| Formula | System | Method | Remark | Result |
|---|---|---|---|---|
| amorphous HfO2 with 6.7 OH per nm² | N atom (in C6H18N3Zr; bonded to 2 C and Zr; one of 3 alike) of the adsorbed product of the step O-H* + Zr(NMe2)4 → O-Zr(NMe2)3* + HNMe2, coverage 0.84 per nm² | PBEsol ΔSCF on r²SCAN+rVV10 geometries | not checked against measurements; one small patch, and a learned potential made the glass; the product may have lower forms | N 1s XPS chemical shift referenced to nitrogen bonded to 2 C and Zr in gaseous tetrakis(dimethylamido)zirconium(IV) -1.03 eV |
| bare Ru(0001) | N atom (bonded to 2 C and Hf, and to Ru of the surface; one of 3 alike) of intact adsorbed Hf(NEt2)4, coverage 0.63 per nm² | RPBE ΔSCF on r²SCAN+rVV10 geometries | not checked against measurements | core-level N 1s binding-energy shift (relative to N bonded to 2 C and Hf in gaseous Hf(NEt2)4, after adding the adsorbate-free surface's work function) 0.92 eV |
| β-Si3N4(0001) with 6.0 OH and 6.0 NH per nm² | N atom (in C11H24N3Zr; bonded to 2 C and Zr; N-C 1.45 Å, N-Zr 2.06 Å) of reacted ZrCp(NMe2)3 (turned into C11H24N3Zr (with H from the slab, on O)), coverage 0.67 per nm² | r²SCAN ΔSCF on r²SCAN+rVV10 geometries | not checked against measurements; the surface is metastable, as it has a lower form; other products may be lower | ΔE<sub>B</sub>(N 1s) referenced to the mean of 3 N atoms bonded to 2 C and Zr in gas-phase CpZr(NMe2)3 0.03 eV; initial-state part of the N 1s shift (relative to N bonded to 2 C and Zr in gaseous ZrCp(NMe2)3, a mean over 3 such atoms) 0.95 eV; final-state (screening) part of the N 1s shift (relative to N bonded to 2 C and Zr in gaseous ZrCp(NMe2)3, a mean over 3 such atoms) -0.92 eV |
| clean Ge(100)-p(2×2) with buckled dimers | N atom (in C6H18N3Ti; bonded to 2 C and Ti, and to Ge of the surface) of the adsorbed product of the step Ti(NMe2)4 → Ti(NMe2)3* + NMe2*, at a coverage of 0.78/nm² | r²SCAN ΔSCF on r²SCAN+rVV10 geometries | not checked against measurements; the product may have lower forms | N 1s XPS chemical shift vs. N bonded to 2 C and Ti in gas-phase Ti[N(CH3)2]4 1.05 eV; initial-state part of the N 1s shift (relative to N bonded to 2 C and Ti in gaseous Ti(NMe2)4) 2.88 eV; final-state (screening) part of the N 1s shift (relative to N bonded to 2 C and Ti in gaseous Ti(NMe2)4) -1.83 eV |
| bare rutile-phase TiO<sub>2</sub> (110) substrate | N atom (in NH2; bonded to 2 H, and to Ti of the surface; accepting an H bond from O) of the adsorbed product of the step NH3 → NH2* + H* (NH3 dissociates at a bond to H), at a coverage of 0.87/nm² | r²SCAN ΔSCF on r²SCAN+rVV10 geometries | not checked against measurements; the product may have lower forms | nitrogen 1s core-electron binding energy shift (ΔCEBE) from N bonded to 3 H in gaseous NH<sub>3</sub> -2.00 eV; initial-state contribution to the nitrogen 1s chemical shift from nitrogen with 3 bonded hydrogen neighbours in NH<sub>3</sub> vapour 1.32 eV; N 1s core-level shift minus its initial-state part, relative to N bonded to 3 H in gas-phase NH<sub>3</sub> -3.32 eV |
| Mo(110), with half a layer of O in threefold hollows (2×1) | N atom (in C2H6N; bonded to 2 C, and to 2 Mo of the surface) of reacted Ta(NMe2)5 (split into C8H24N4Ta (on Mo and O) and C2H6N (on Mo)), coverage 0.89 per nm² | PBEsol ΔSCF on r²SCAN+rVV10 geometries | not checked against measurements; other products may be lower | core-level N 1s binding-energy shift (relative to N bonded to 2 C and Ta in gaseous Ta(NMe2)5, a mean over 5 such atoms, after adding the adsorbate-free surface's work function) 0.68 eV |
| hydroxyl-covered (0001) face of alpha-Al<sub>2</sub>O<sub>3</sub> bearing 15.3 bridged OH groups per square nanometre | N atom (in C4H13AlN; bonded to 3 C and Al) of the adsorbed product of the step O-H* + AlH3(NEtMe2) → O-AlH2(NEtMe2)* + H2, at a coverage of 0.73/nm² | HSE06 ΔSCF on r²SCAN+rVV10 geometries | not checked against measurements; the product may have lower forms | core-level N 1s binding-energy shift (relative to N bonded to 3 C and Al in gaseous AlH3(NEtMe2)) -1.90 eV |
| Al2O3 on GaN(0001) | N atom (bonded to 1 N at 1.52 Å and 3 Ga at 2.02 to 2.10 Å; 1.6 Å from the defect's centre; 6.4 Å into the GaN from the interface at the N face (000-1) of GaN) at a Ga vacancy (charge +3; 6.1 Å into the GaN from the interface at the Ga face (0001) of GaN) in a stack | r²SCAN ΔSCF on HSE06 geometries | atoms' shifts narrowly missed their lab check; one small model of the interface; the glass has partly ordered; atoms move off their sites | N 1s binding energy minus its average over interior sites of the GaN without the defect 2.08 eV |
| a-SiO<sub>2</sub> (4.1 F/nm²) | N atom (bonded to 2 C, and to Si of the surface) of intact adsorbed 1,2,4-triazole, at a coverage of 0.69/nm² | PBEsol ΔSCF on r²SCAN+rVV10 geometries | not checked against measurements; one small patch, and a learned potential made the glass; the surface is metastable, as it has a lower form | core-level N 1s binding-energy shift (relative to N bonded to 2 C in gaseous triazole) 1.43 eV |
| Si<sub>3</sub>N<sub>4</sub>/GaN stack with interfaces on the polar GaN faces | N atom (bonded to 2 Si at 1.63 to 1.65 Å with an angle of 118°; 2.8 Å from the defect's centre; 3.5 Å into the amorphous Si3N4 from the interface at the Ga face (0001) of GaN) at an N vacancy (charge 0; spin moment 1 μB; 5.1 Å into the amorphous Si3N4 from the interface at the Ga face (0001) of GaN) in a stack | PBEsol ΔSCF on HSE06 geometries | atoms' shifts narrowly missed their lab check; one small model of the interface; the mean of any spin-split line; includes a wider rearrangement of the stack; atoms move off their sites; a lower structure may be missing; includes this model's interface dipole | N 1s binding energy minus its average over interior sites of the GaN without the defect -1.78 eV |